When WF6 adsorbed on the clean Re(0001) surface (molecularly adsorbed at 0.95 per nm²) is calculated with rev-vdW-DF2 (remark: partly dissociated, with a bond stretched by over 18%; at best metastable, as a reacted form is lower in r2SCAN+rVV10), the shortest W-Re bond length between adsorbate and surface is 2.59 Å.